DFT results

formula; space group; case; functional; result
Hf2SSe2Te; Pm; neutral Se vacancy (site 1 of 2), 24-atom cell; r²SCAN+D3(BJ); density of states within about 0.4 eV of the Fermi energy 0.321 states/eV per atom
Hf2TiSnS4Se4; Cm; -; PBE+D3(BJ); "density of states within about 0.4 eV of the Fermi energy 0.169 states/eV per atom; mixing energy relative to HfSnS2Se2 and HfTiS2Se2 in the Pm structure 16.67 meV atom⁻¹"